| Crystal | Case | Method | Remark | Result |
|---|---|---|---|---|
| methylated amorphous SiO2 (a model of SiOCH), with 2.8 Si-CH3 and 1.4 OH per nm² | bis(N,N'-diisopropylacetamidinato)cobalt adsorbed, 1.45 nm² cell, gas at 10 Pa | transition-state theory on rev-vdW-DF2//r²SCAN+rVV10 | not checked against measurements; one patch of a glass that a learned potential made; the slab may have a lower form | common logarithm of the fraction of sites occupied by the intact molecule at equilibrium at 250 °C, disregarding reactions -7.0 |
| a-HfO2 (6.7 OH/nm²) | reaction O-H* + HfCp(OMe)3 → O-Hf(C5H5)(OMe)2* + MeOH (HfCp(OMe)3 = (cyclopentadienyl)trimethoxohafnium) at a full inhibitor layer of butanethiol (bound by BuSH + OH* → C4H9S* + H2O; 3.3 per nm²), slab cell with a surface area of 1.19 nm² | optB88-vdW//r²SCAN+rVV10 | not checked against measurements; a surface atom is drawn up, over an unknown barrier; an unconfirmed saddle; one patch of a glass that a learned potential made | ΔE‡ relative to the separated reactants 0.04 eV; reaction barrier from the adsorbed state 1.00 eV; ETS(inhibited) − ETS(uninhibited), each at its best site 1.90 eV |
| TiN(111) capped with a complete F layer in place of the next N layer | reaction F* + MoOCl4 → Cl* + MoOFCl3, lateral cell area 0.93 nm², under 10 Pa of gas | transition-state theory on r²SCAN+rVV10 | this method missed its lab check on sticking probabilities; a lower path may exist; a structure isn't fully relaxed; an upper limit; includes a rearrangement of the surface; its electronic state is in doubt; other bonds change too; the path was followed in a higher electronic state; the product isn't quite the equation's; the saddle may be that of another motion; with estimated vibrations | log10(r_net / s⁻¹) per site at 150 °C, competing reactions neglected 4.2; log10(r_net / s⁻¹) per site at 250 °C, competing reactions neglected 4.2; log10(r_net / s⁻¹) per site at 350 °C, competing reactions neglected 4.1; log10(r_net / s⁻¹) per site at 450 °C, competing reactions neglected 4.0 |
| clean Cu(111) surface | tris(dimethylamino)silane adsorbed on a full inhibitor layer of butanethiol (bound by BuSH → C4H9S* + ½ H2; 6.1 per nm²), less one molecule per cell,, lateral cell area 1.48 nm², under 10 Pa of gas | transition-state theory on r²SCAN+rVV10 | not checked against measurements; with estimated vibrations | common logarithm of the fraction of sites occupied by the intact molecule at equilibrium at 250 °C, disregarding reactions -10.3 |